Simulation summary

1. tetragonal Mo4Fe (#87): r2SCAN meta-GGA magnetization M 0.52 μB/atom
2. tetragonal SrPt2SnSi (#129): vdW-DF-cx (remark: doubtful: it includes the strain energy of another functional's geometry) E_f -0.89 eV per atom
3. Ni2SnTe2, two-dimensional crystal: TM density of states N(E) averaged over approximately E_F ± 0.2 eV 0.524 states/eV per atom
4. In2SeS (P4/mmm), 1 + 1 superlattice: HSE12s volume 23.6 A^3/atom
5. cubic Mn2FeGe (#216): r2SCAN meta-GGA (remark: doubtful: the run may have ended in a false, metastable or unconverged electronic or spin state) volume 12.6 A^3/atom
6. monoclinic ScTi2Co (#11): DFT (PBEsol) volume 16.4 A^3/atom
7. CoNi3Se2S2 (Cmm2), 1 + 1 superlattice: r2SCAN+rVV10 volume 17.1 A^3/atom
8. tetragonal PtAuNiGa (#129), 1/1 superlattice: DFT (PBEsol) E_f -0.28 eV per atom
9. tetragonal PtNi4 (#87): r2SCAN meta-GGA reflectance (589 nm) 69.61 %, real part of the complex refractive index at 589 nm 2.476, Im(ñ) at 589 nm 4.529, real part of the complex refractive index at 193 nm 1.388, Im(ñ) at 193 nm 1.751
10. tetragonal FeCoNi2 (#123): HSE06 hybrid DFT magnetization M 1.60 μB/atom
11. tetragonal Ti2Si (#129): r2SCAN meta-GGA volume 15.7 A^3/atom
12. B1 lead selenide: HSE06 hybrid DFT E_f -0.61 eV per atom; vs experiment: formation enthalpy = -99.6 kJ/mol